Computed values

At the ωB97M-V//ωB97X-D3(BJ) level, gaseous GaCl(OH2) (name: aquachlorogallium) shows a Ga 4s share of the orbital emptied by vertical ionization of 46 %, a Cl 3p share of the orbital emptied by vertical ionization of 36 %, a Ga 4p share of the orbital emptied by vertical ionization of 12 % and a root-mean-square radius of the orbital emptied by vertical ionization of 1.9 Å. At the ωB97M-V/C-PCM//B3LYP-D4 level, Si-Ge bond breaking by OH⁻(aq) in SiGe modeled as a SiH(GeH3)(SiH3)-GeH3 cluster (3 more waters included explicitly, 1 mol dm⁻³ etchant, proceeds directly with no adduct) (remark: this method missed its lab check) shows a Gibbs energy of the reactant complex relative to the separated reactants (25 °C) of 38.0 kJ/mol, a Gibbs energy of the first transition state relative to the separated reactants (Si-O forms, Si-Ge breaks and H transfer, 25 °C) of 64.5 kJ/mol, a Gibbs energy of the intermediate relative to the separated reactants (with the bond broken and a new group on the center, 25 °C) of 16.8 kJ/mol, a Gibbs energy of the second transition state relative to the separated reactants (H transfer, 25 °C) of 23.3 kJ/mol and a Gibbs energy of the product complex relative to the separated reactants (25 °C) of -44.3 kJ/mol. According to HSE06 on r²SCAN+rVV10 geometries, a free-standing (001) film of 6 cation layers cut from tetragonal (P42/nmc) HfO2 (indexed on a 3.6 × 3.6 × 5.2 Å cell, with 2 H2O taken up on each face per 25 Å² cell) (remark: not checked against measurements; the film left that phase as it relaxed, and what it became depends on the search; sensitive to the arrangement of H; the k-mesh can miss a band edge) has an ionisation energy (face with the higher vacuum level) of 7.03 eV, an ionisation energy (face with the lower vacuum level) of 6.20 eV, an electron affinity (face with the higher vacuum level) of 1.49 eV, an electron affinity (face with the lower vacuum level) of 0.66 eV and a theoretical band gap (counting any surface states) of 5.5 eV. At the PBE0-D3(BJ) on r²SCAN+rVV10 geometries level, one Ar atom in amorphous phase of Al3O3N (one amorphous cell, at its Al5N1O4 ring bottleneck, nearest atom 1.76 Å from the center in the gas-free matrix, minimum penetrant–matrix distance Ar–O 2.42 Å) (remark: not checked against measurements; a learned potential made the glass; bonds of the glass change) shows a barrier to permeation (highest point of the easiest path through the glass, relative to the free gas) of 4.88 eV and a barrier to diffusion (highest point of the easiest path through the glass, relative to the lowest site) of 3.39 eV. At the PBEsol ΔSCF on r²SCAN+rVV10 geometries level, an O atom (bonded to 3 Rh of the surface) of reacted N2O (split into N2 (on Rh) and O (on Rh)) on bare Rh(111) (coverage 1.01 per nm²) (remark: other products may be lower) shows a core-level O 1s binding energy (from the Fermi level, calibrated to one measured line) of 530.15 eV. According to DFT (r2SCAN), an O atom (bonded to 2 In, 1 Ga and 1 Zn at 1.91 to 2.44 Å) in amorphous InGaZnO4 (defect-free, quenched sample 7) (remark: such values missed their lab check; a learned potential made the glass) has a quadrupole coupling C_Q of ¹⁷O of -3.54 MHz and a field-gradient asymmetry η of 0.47. According to rev-vdW-DF2, CHNH* on Si-terminated Mo5Si3(110) has a net Bader charge on the adsorbate of -1.08 e, a work function change on adsorption (one adsorbate per 1.01 nm²) of -0.50 eV and a highest harmonic wavenumber of the adsorbate of 3357 cm-1. At the RPBE//r²SCAN+rVV10 level, the etch reaction ZnF2(s) + pyridine(g) → ZnF2(py)(g) (py = pyridine) of bulk ZnF2 [P42/mnm] (remark: only r2SCAN+rVV10 has a lab check's verdict) shows an overall reaction energy per atom removed of 0.51 eV. At the B3LYP-D4/C-PCM level, the aqueous cleavage of the Si-O bond of Si(OH)2-O in the ring Si(OH)2O(SiH2O)3 (a cluster model of SiO2) by HF (explicit solvation by 3 further H2O, 1 mol dm⁻³ etchant, by an associative mechanism) (remark: this method missed its lab check) shows a Gibbs energy rise at 25 °C (between the two points that set ωB97M-V's barrier) of 60.4 kJ/mol. According to r²SCAN+rVV10, a pseudomorphic Pd film on Cu(100) has a biaxial misfit strain (positive if stretched) (against its own fcc (100)) of -8.5 %. According to transition-state theory on HSE06-D3(BJ)//r²SCAN+rVV10, the reaction Si-H* + SiH4 → Si-SiH3* + H2 on hydrogen-terminated silicon (110) surface with one H atom on each topmost Si (1.25 nm² slab cell, gas phase at 10 Pa) (remark: not checked against measurements) has a log10 of the rate constant of desorption of the gaseous product in s⁻¹ (250 °C) of 11.7. At the TASK level, a complex of one oxygen vacancy and added NH near the boundary between an amorphous SiO2 film and the underlying amorphous InGaZnO4 (atomistic model 2) (a-InGaZnO4 side of interface 1, d = 6.6 Å) (remark: one site in one model; the glass itself may hold the carrier; the passivant doesn't stay bonded at the defect; the same calculation in HSE06 missed its lab check) shows a transition level above valence band of amorphous InGaZnO4 (+1/0) of 0.00 eV. At the ωB97M-V without VV10//ωB97X-D3(BJ) level, gaseous Al(iBu) (name: isobutylaluminium) shows a dipole moment of 0.97 D. According to scalar-relativistic r²SCAN, a single gas-phase pair of neutral Br and Sn atoms (lowest-energy electronic solution found) has a highest occupied orbital energy (1.3 Å apart) of -2.78 eV, a highest occupied orbital energy (1.4 Å apart) of -2.86 eV, a highest occupied orbital energy (1.5 Å apart) of -2.94 eV, a highest occupied orbital energy (1.6 Å apart) of -3.03 eV, a highest occupied orbital energy (1.8 Å apart) of -3.27 eV and a highest occupied orbital energy (2 Å apart) of -3.55 eV. At the DFT (PBEsol) level, the band of the O-H stretch of OH bonded to Si (one mode per cell) at the reacting site after the step O-SiH2I* + H2O → O-SiH2(OH)* + HI (earlier: SiH2I2 binds at O-H and loses I as HI) on α-cristobalite SiO2(101) with 4.9 single silanols per nm² (1.6 nm² cell) (remark: such values missed their lab check in r2SCAN+rVV10; the product may have lower forms) shows a harmonic wavenumber of 3643 cm-1. According to DFT (r2SCAN), a single Co atom inserted into an amorphous SiN:H network with 20 at.% H (charge state +2, E_F at midgap, averaged over the lowest-energy site of each cell) (remark: not checked against measurements; the glass is a bond-switching model; the glass settled further in some cells; the guest binds to a flaw of the glass in some cells) has a solution energy (against bulk Co) of 3.10 eV and a solution energy (against a free Co atom) of -1.53 eV.